Calculated properties

compound  space group  case  theory  remark  surface energy σ [J/m2]  experiment
AlCu  P21/m  (010) surface, 6.8 Å film  MACE-MPA-0 (machine-learned potential)  -  1.3  -
CoPtNi  #156  (11-20) surface plane, 5.3 Å film  DFT-PBE  -  2.0  -
In3P2As  #119  (100) surface plane, 8.5 Å film  PBEsol+D3  doubtful: it includes the strain energy of another functional's geometry  0.8  -
AlBNAs  #160  (11-20) surface plane, 8.1 Å film  DFT-PBEsol  -  1.2  -
In3Al2GaP3As3  #8  (010) surface plane, 18.4 Å film  DFT-PBEsol  -  0.7  -
heazlewoodite (Ni3S2)  -  (10-11) surface plane, 12.0 Å film  revPBE  -  0.6  -
BeTe  F-43m  (110) surface, 11.9 Å film  SevenNet-l3i5 (machine-learned potential)  -  0.4  -
Ta2NbWMo2  #35  (010) surface plane, 4.6 Å film  r²SCAN+D3(BJ)  doubtful: it includes the strain energy of another functional's geometry  3.2  -
LiPbOI  #12  (010) surface plane, 10.1 Å film  DFT-PBEsol  doubtful: it includes the strain energy of another functional's geometry  0.2  -
fcc Pt  -  (001) surface plane, 7.9 Å film  EAM (force field)  -  2.2  Pt (Fm-3m): mean surface energy 2.28 J/m² (polycrystal)
YNbPd  #107  (110) surface plane, 4.6 Å film  PET-OMat-S (machine-learned potential)  -  1.1  -
cubic LaH3  -  (110) surface plane, 9.7 Å film  DFT-PBEsol  -  0.9  -
TaWMo  #42  (010) surface plane, 9.2 Å film  PET-OMat-S (machine-learned potential)  -  2.8  -
D022 NbAl3  I4/mmm  (100) surface, 3.8 Å film  DFT-PBE  doubtful: it includes the strain energy of another functional's geometry  2.1  -
Be3Mn  Pm-3m  (111) surface, 5.6 Å film  DFT (LDA)  doubtful: it includes the strain energy of another functional's geometry  2.9  -
tetragonal BaFe2As2  I4/mmm  (101) surface, 7.6 Å film  r²SCAN+rVV10  doubtful: it includes the strain energy of another functional's geometry  1.4  -
FeB-type YPt  -  (100) surface plane, 10.4 Å film  DFT-r2SCAN  doubtful: it includes the strain energy of another functional's geometry  1.4  -
m-HfO2  -  (010) surface plane, 5.2 Å film  AM05  doubtful: it includes the strain energy of another functional's geometry  2.5  -
TaMoO4  P21/c  (001) surface, 9.9 Å film  PET-MAD-S 1.6 (machine-learned potential)  doubtful: the cells may differ in a second way, such as a distortion that only some of them made, so their differences needn't come from the stated change  1.2  -
TiMo5  #10  (100) surface plane, 11.0 Å film  PW91  doubtful: it includes the strain energy of another functional's geometry  3.1  -
TlInP2  R3m  (11-20) surface, 4.3 Å film  DFT-PBE  -  0.4  -
TiNi2Al3  #164  (10-10) surface plane, 9.7 Å film  r²SCAN+rVV10  doubtful: it includes the strain energy of another functional's geometry  1.7  -
Ru2Si  #62  (001) surface plane, 3.7 Å film  DFT-PBE  doubtful: it includes the strain energy of another functional's geometry  2.5  -
CdZnTe2  #156  (11-20) surface plane, 9.0 Å film  PET-MAD-S 1.6 (machine-learned potential)  -  0.2  -